Formula; Case; Method; Remark; Result
α-cristobalite SiO2(101) with 2.4 OSiMe3 and 2.4 OH per nm²; "O atom (in a molecule with no bond to the surface; bonded to 2 H; accepting an H bond from O, donating 2 H bonds to O) of intact adsorbed H2O, coverage 0.61 per nm²"; r²SCAN ΔSCF on r²SCAN+rVV10 geometries; "its lab check passed, but had no case like this; one of several forms of this termination"; "core-level O 1s binding energy (from the vacuum level of the adsorbate-free surface, calibrated to one measured line) 537.71 eV; core-level O 1s binding-energy shift (relative to the substrate's own line) 0.45 eV; initial-state part of the O 1s shift (relative to the substrate's own line) -0.26 eV; final-state (screening) part of the O 1s shift (relative to the substrate's own line) 0.71 eV"
bare monoclinic ZrO2(-111); "O atom (bonded to C; 5.3 Å above the adsorbate-free surface's top heavy atom) of intact adsorbed W(CO)6, coverage 0.75 per nm²"; HSE06 ΔSCF on r²SCAN+rVV10 geometries; its lab check passed, but had no case like this; "core-level O 1s binding energy (from the vacuum level of the adsorbate-free surface, calibrated to one measured line) 537.78 eV; core-level O 1s binding-energy shift (relative to the substrate's own line) 2.60 eV"
(0001)-oriented α-Al2O3 with its surface hydroxylated to 15.3 bridging OH per nm²; "surface O atom (bonded to H and 2 Al, and to Hf of the adsorbate; donating 2 H bonds to O; level with the adsorbate-free surface's top heavy atom) beside the adsorbed product of the step O-H* + HfI4 → O-HfI3* + HI, adsorbed at an areal density of 0.73/nm²"; r²SCAN ΔSCF on r²SCAN+rVV10 geometries; "its lab check passed, but had no case like this; the product may have lower forms"; "core-level O 1s binding energy (from the vacuum level of the adsorbate-free surface, calibrated to one measured line) 536.29 eV; core-level O 1s binding-energy shift (relative to the substrate's own line) 2.05 eV; initial-state part of the O 1s shift (relative to the substrate's own line) 1.86 eV; final-state (screening) part of the O 1s shift (relative to the substrate's own line) 0.19 eV"